First-principles data

compound & system & theory & remark & QTAIM charge of the reacting Hf atom at the transition state [e] & QTAIM charge of the reacting O atom at the transition state [e] & QTAIM charge of the reacting Si atom at the transition state [e] & QTAIM charge of the reacting H atom at the transition state [e] \\
\hline
amorphous HfO₂ surface with an OH density of 6.7 nm⁻² & reaction SiH3(nBu) → SiH2(nBu)* + H* (with one of the surface's OH pulled off it and onto the Si in the product's settled form, so that the unit has no bond to the surface; SiH3(nBu) = butylsilane), 1.19 nm² cell & r2SCAN+rVV10 & one patch of a glass that a learned potential made & 2.66 & -1.48 & 2.92 & -0.59 \\